Calculated properties

DFT-PBEsol predicts that In$_{7}$Ir$_{2}$Ca (I4/mmm) has a single-crystal elastic constant C33 of 100.4 GPa, a single-crystal elastic constant C44 of 30.38 GPa, a Poisson's ratio ν$_{H}$ in the Hill approximation of 0.325, a longitudinal sound speed in the polycrystalline material of 3.597 km/s, an aggregate shear-wave velocity V$_{S}$ of 1.830 km/s and a Θ$_{D}$ (elastic) of 216.9 K. DFT-HSE06 gives Pd$_{4}$W$_{3}$V$_{5}$ (I4mm) (ordered I4mm structure with 33% unlike-atom pairs) (remark: doubtful: it includes the strain energy of another functional's geometry) a total energy with respect to the I4mm configuration with 50% unlike-atom pairs of -23.71 meV atom⁻¹. MACE-MPA-0 (machine-learned potential) predicts that Sn2CdS3 (Cmmm) (Cmmm order) has a bulk modulus K of 56 GPa. In experiments on MnO (Fm-3m), the ordered moment is 5 μB (for Mn, neutron diffraction). N12 gives manganous oxide (Cm) a largest atomic spin magnetic moment of 4.083 μ_B. TM gives Al$_{3}$NiHf$_{2}$ (R-3m) a computed band-gap energy of 0.00 eV. DFT-PBEsol gives Pd4GeSi (P4/mmm) a cell volume per atom of 15.7 Å^3/atom. PBE0 gives HgPbCdMgSe$_{4}$ (I-4) (at 3 GPa) a computed band-gap energy of 2.31 eV. SevenNet-l3i5 (machine-learned potential) gives Ba$_{2}$Zn$_{2}$GeSn (P-6m2) (remark: without LO-TO splitting) an ω$_{max}$(Γ) of 170 cm-1.